Simulation summary

Within PET-MAD-S 1.6 (machine-learned potential), ordered Cd0.6Hg0.4S0.2Se0.8 (space group R3m, rhombohedral) is found to have a formation energy of -0.57 eV per atom.

Within DFT-LDA, CaSn2Te3 (space group P-3m1, trigonal) (under biaxial strain of +1% in the (0001) plane) is found to have a volume of 31.1 Å³ per atom.

Within rSCAN, CsKPb2As2 (space group P3m1) is found to have a formation energy of -0.46 eV per atom.

Within DFT-LDA, BI3 (triiodoborane) (space group P63/m, hexagonal) (under 8 GPa) is found to have a shear modulus (Hill average) of 28.06 GPa, a Young's modulus (Hill average) of 71.74 GPa, an elastic constant C11 of 109.5 GPa, an elastic constant C12 of 33.36 GPa and an elastic constant C13 of 29.28 GPa.

TiCl2 (titanium(II) chloride) (space group Fmm2, orthorhombic) (+1% biaxial strain parallel to (010), zero out-of-plane strain) was studied in DD-RSH-CAM, where its calculated band gap equals 1.28 eV.

Within HSE06 hybrid DFT, Fe4N3 (space group I4/mmm, tetragonal) (AFM, alternating (110) planes) (remark: doubtful: the run may have ended in a false, metastable or unconverged electronic or spin state) is found to have a net magnetic moment of 0.25 μB per atom.

Within AM05, Na3GaI4 (space group I4/mmm, tetragonal) (-3% uniaxial strain parallel to [110]) is found to have a volume of 34.3 Å³ per atom.

Within r2SCAN meta-GGA, Mg4ZrAg5 (space group P4/mmm, tetragonal) (under biaxial strain of -1% in the (110) plane) is found to have a density of states within about 0.2 eV of the Fermi level of 0.455 states/eV per atom, an energy relative to the unstrained cell of 1.843 meV/atom and a mean in-plane stress, positive in tension of -1.496 GPa.